Calculated properties

crystal & space group & system & method & remark & result \\
\hline
NiBNP & P$\bar{6}$m2 & - & rev-vdW-DF2 & - & heat of formation 0.38 eV atom⁻¹ \\
Hf$_3$Si$_3$N$_8$ & Pm & - & GGA-PBEsol & - & V/N 13.3 A^3/atom \\
Mg$_3$ZnTe$_4$ & P$\bar{4}$3m & (111) in-plane biaxial strain of +1% & GGA-PBE & - & a-axis lattice constant 6.456 angstrom; crystal density 4.005 g/cc; avg. NN distance r$_{NN}$ 2.750 angstrom; smallest first-neighbour distance of magnesium 2.813 angstrom; largest Mg–ligand distance in the first coordination shell 2.827 angstrom; perpendicular strain ε$_⊥$ along the (111) normal -0.749 % \\
Ni5AuSn2 & Amm2 & -3% uniaxial strain along [010] & GGA-PBEsol & - & V/N 13.3 A^3/atom \\
CuAu-type InGaAs$_2$ & - & (001) in-plane biaxial strain of -1.5% & GGA-PBE & - & a-axis lattice constant 4.151 angstrom; cell parameter along the c axis 6.080 angstrom; crystal density 5.300 g/cc; avg. NN distance r$_{NN}$ 2.540 angstrom; smallest first-neighbour distance of gallium 2.505 angstrom; largest Ga–ligand distance in the first coordination shell 2.505 angstrom \\
InGaAlN$_3$ & P3m1 & under 1.5 GPa pressure & SCAN & - & calculated energy gap 1.12 eV \\
Al$_4$SbAs$_3$ & P$\bar{4}$3m & - & PBEsol+D3(BJ) & - & hole effective mass (harmonic mean over directions) 0.208 m_e \\
PbSnPBi & R3m & - & DFT-LDA & - & N(E) within ~0.2 eV of E$_F$ 0.419 states/eV per atom; avg. Fermi velocity v$_F$ 6.967 10⁵ m/s \\
Ni2MnFe & P4/mmm & - & r²SCAN & doubtful: it includes the strain energy of another functional's geometry & heat of formation -0.14 eV atom⁻¹ \\
TiMn$_5$Sn$_2$ & Amm2 & +3% (100) biaxial strain, out-of-plane dimension fixed & GGA-PBE & doubtful & avg. NN distance r$_{NN}$ 2.584 angstrom; smallest first-neighbour distance of titanium 2.517 angstrom; largest Ti–ligand distance in the first coordination shell 3.118 angstrom \\
ZrSnSe$_4$ & - & 2D sheet, with the lattice vectors of ZrSnS$_4$ & GGA-PBEsol & - & N(E) within ~0.2 eV of E$_F$ 0.204 states/eV per atom \\
SnPbGe2 & P-4m2 & +0.75% uniaxial strain along [100] & GGA-PBE & - & N(E) within ~0.2 eV of E$_F$ 0.134 states/eV per atom; strain energy per atom 0.251 meV/atom; σ$_{uniaxial}$ (tensile > 0) 0.427 GPa \\